DFT results

[r²SCAN] cinnabar CdTe (P3121), Bi substituting for Te, 1 in 12: ΔE_sub = 1.84 eV
[MS1] Cd5Mg2STe6 (Cm, monoclinic), substitutional Br on the Te site (site 5 of 6), 1 in 12 (remark: doubtful: it includes the strain energy of another functional's geometry): ΔE_sub = 0.61 eV